Simulation summary

ScPt2Al2 (P21/m)
functional: DFT-r2SCAN
interband ε2 averaged over 800–2500 nm: 27

La3YRu2 (C2/m)
functional: DFT-r2SCAN
interband ε2 averaged over 800–2500 nm: 21

Fe2IrSi (Immm)
functional: DFT-r2SCAN
interband ε2 averaged over 800–2500 nm: 20

La3Pd2Ge3 (Cmcm)
functional: DFT-r2SCAN
interband ε2 averaged over 800–2500 nm: 26